First-principles data

1. (2×1)-O/W(110) with 1/2 ML of O at 3-fold sites, reaction MoO2Cl2 → MoO2Cl* + Cl* at a full inhibitor layer of (dimethylamino)trimethylsilane (bound by SiMe3(NMe2) → SiC3H9* + C2H6N*; 1.2 per nm²), supercell area of 1.70 nm²: r²SCAN+rVV10 (remark: an unconfirmed saddle) Mo–Cl distance between the reacting atoms in the transition state 2.66 Å, Mo–W distance between the reacting atoms in the transition state 2.87 Å, Cl–W distance between the reacting atoms in the transition state 2.72 Å